Formula & Space group & Case & Theory & Remark & Result & observed \\
\hline
InGaSb2 & Pmn21 & (110) surface, 8.7 Å film & r²SCAN+SOC & doubtful: it includes the strain energy of another functional's geometry & surface energy 0.60 J/m² & - \\
Pb6SSe3Te2 & P4mm, tetragonal & neutral antisite Se on the Te sublattice (Se_Te) (site 1 of 2), supercell of 24 atoms & DD-RSH-CAM+SOC & doubtful: the k-points may have missed a band edge, or a crossing of bands & calculated widest band gap in the vicinity of the Fermi level 0.396 eV; calculated energy separation between the highest filled and lowest empty states 0.396 eV & - \\
MgZnO2 & P-4m2 & (100) surface, 4.9 Å film & HSE06 & - & surface energy 1.25 J/m² & - \\
YZnGa2 & P4/mmm & La substituting for Y, 1 in 8 & r2SCAN & - & average of the 12 shortest interatomic distances from the doping site 3.068 Å; relative change in mean atomic volume 2.401 % & - \\
ordered ZnS0.25Se0.75 (11-20) surface & P3m1, trigonal & t_film = 7.9 Å & HSE06 & - & calculated minimum vertical band gap 3.286 eV & - \\
ZnTeMoO6 & P21212, orthorhombic & isolated sheet, 1L & rVV10 & - & energy of cleavage 0.56 J/m² & - \\
YAgSeTe & Cmm2 & neutral Ag vacancy, 32-atom cell & r2SCAN & - & mean outward relaxation of the nearest neighbours around the defect -0.056 Å; largest atomic shift in the host crystal 0.352 Å & - \\
ZnSnO3 (zinc metastannate) & Pnc2, orthorhombic & neutral O vacancy (V_O) (site 2 of 4), supercell of 40 atoms & r2SCAN & - & calculated widest band gap in the vicinity of the Fermi level 1.878 eV; calculated energy separation between the highest filled and lowest empty states 1.878 eV & ZnSnO3 (phase not stated): band gap 3.5 eV (1e+20 carriers per cm³) \\
CuAu8 & I4/mmm, tetragonal & neutral O interstitial (O_i), supercell of 27 atoms & r2SCAN & - & largest atomic shift in the host crystal 0.420 Å & - \\
Zn4Ru (110) surface & I4/m, tetragonal & t_film = 17.7 Å & HSE06 & - & work function φ 3.39 eV & - \\
Pd5Mg & R32, rhombohedral & - & LDA & - & mean density of states in a window of roughly ±0.4 eV centred on EF 1.289 states/eV per atom & - \\
Ni2AuSn4 & R-3m & neutral Sn-on-Ni antisite, 28-atom cell & HSE06 & - & mean density of states in a window of roughly ±0.4 eV centred on EF 0.280 states/eV per atom & - \\